DFT results

crystal & space group & system & method & remark & median of the optical transition energies [eV] \\
\hline
Mg4TeSe3 & Pm-3m & - & M06-SX & - & 6.447 \\
Lu4Te3SO3 & C2 & - & DFT-PBEsol & doubtful: the k-mesh, or the interpolation on it, may be too coarse & 1.671 \\
monoclinic BaN$_{3}$Br & P2$_{1}$/m & - & DFT-PBEsol & - & 7.187 \\
beta-MgMoO4 & C2/m & Zn substituting for Mg (site 2 of 2), 1 in 4 & DFT-r2SCAN & - & 7.665 \\